DFT results

Compound & Space group & Case & Functional & Remark & Result \\
\hline
Pd$_{2}$B & Pnnm, orthorhombic & (1 1 0) facet & RPBE & on (110), next to B and Pd & ΔE‡(N$_{2}$* dissociation, RPBE) 3.30 eV; DFT-RPBE N$_{2}$ dissociation barrier starting from the gas-phase molecule 3.15 eV; final-state energy E$_{FS}$ for N$_{2}$ dissociation (adjacent fragments, RPBE) 2.54 eV; RPBE transition-state energy for N$_{2}$ dissociation 3.153 eV \\
Cs$_{20}$Bi$_{16}$N & Pm, monoclinic & treated as non-magnetic & r2SCAN+rVV10 & - & cell volume per atom 46 Å3/atom \\
Na$_{2}$Cu$_{5}$Si$_{4}$O$_{14}$ & P$\bar{1}$, triclinic & - & r2SCAN & - & shear modulus 39 GPa; modulus of elasticity in tension 98 GPa \\
Y$_{7}$Sc$_{24}$MoO$_{48}$ & R$\bar{3}$, rhombohedral & - & r2SCAN & - & E$_{f}$ -3.8 eV/atom \\